Simulation summary

[r2SCAN with spin–orbit coupling] orthorhombic Ba4InNbO8 (Cmmm), electron transport: maximum power factor divided by relaxation time at 300 K with a Seebeck coefficient magnitude of at least 100 μV/K = 5.5 ×10¹⁰ W/(m K² s)